Calculations on a C-on-O substitution next to a Nb-on-Hf substitution (CO–NbHf) in m-HfO2 (charge 0, spin 1/2, on the O site with 4 Hf at a mean 2.20 Å, about C1 symmetry, nucleus: O with 3 Hf at 2.12 to 2.26 Å and 1 Nb at 2.30 Å, 2.61 Å from the atom with the most spin) with PBEsol on HSE06 geometries (remark: this charge is never the stable one) yield an a_iso(¹⁷O) of -14.2 MHz, an anisotropic ¹⁷O hyperfine coupling constant b (A∥ = a + 2b) of -5.38 MHz, a nuclear quadrupole coupling constant of ¹⁷O of -1.47 MHz and a local spin population from Voronoi analysis of 0.035 electrons.